Calculated properties

Task: estimate the r2SCAN+rVV10 result for antipolar orthorhombic (Pbca) Hf0.5Zr0.5O2 with N on 1.56% of the anion sites and F on 1.56% of the anion sites (stress-free, one quasi-random Hf16Zr16O62NF cell).
Answer: effective CN of F 3.0, mean bond length of fluorine atoms 2.251 Å, effective CN of N 4.0 and mean bond length of nitrogen atoms 2.112 Å